First-principles data

With r2SCAN+rVV10, we obtain for a neutral Pb vacancy (site 6 of 7) in Pb7S4Se3 (Cm) (42-atom cell, from the pure elements) (remark: doubtful: it includes the strain energy of another functional's geometry) a formation energy of 2.60 eV.
Calculations on Cl substituting for P (8-fold site) in WP2 (C2/m) (8.33% Cl) with DFT-PBEsol yield a density of states within about 0.4 eV of the Fermi level of 0.318 states/eV per atom.
With DFT-PBEsol, we obtain for a film, in (110) orientation, of BaPdS₂ (thickness ≈ 11 Å) an electron affinity of 2.90 eV.
Calculations on a (100) film of YZrAs (about 8 Å thick (on the ordered crystal's own axes), with Tb for the outermost Y) with DFT-PBEsol yield a work function of 3.36 eV.
Calculations on a (110)-oriented surface of double perovskite Ba₂HoNbO₆ (slab thickness = 11.9 Å) with DFT-PBEsol yield a mean distance to the nearest neighbour of 2.143 Å, a distance between the film's outermost nuclei of 11.24 Å and a shortest distance between two atoms of 1.833 Å.
Calculations on a neutral Ir vacancy (5-fold site) in Zr₂Ir₃PtSi₄ (P4̄m2, No. 115) (40-atom simulation cell, with respect to the elemental phases) with PET-OMat-S (machine-learned potential) yield a formation energy of 2.52 eV.
With DFT-HSE06, we obtain for P substituting for O (site 2 of 3) in ScAu3O6 (P-1) (16.7% P) a theoretical widest gap near the Fermi level of 2.215 eV and a theoretical gap between filled and empty levels of 0.000 eV.
With DFT-r2SCAN, we obtain for K6H4ClF (C2/m) a volume of 23.5 Å³/atom.